## YSc3Si6N8O6 in Cm
DFT-PBEsol results
average distance from Y to its 9 nearest neighbors: 2.528 angstrom
average distance from Sc to its 9 nearest neighbors: 2.458 angstrom

## Y3ScSi6N8O6 in Cm
DFT-PBEsol results
average distance from Y to its 9 nearest neighbors: 2.534 angstrom
average distance from Sc to its 9 nearest neighbors: 2.463 angstrom